Within HSE06, AgYSSe [P2<sub>1</sub>, monoclinic] is found to have a calculated band gap of 1.94 eV.